Calculated properties

We ran M06-SX on Ta2AsP3 (space group P1) (remark: doubtful: it includes the strain energy of another functional's geometry) and found that its enthalpy of mixing ΔH_mix from the C2/m end members TaAs2 and TaP2 is 3.620 meV per atom.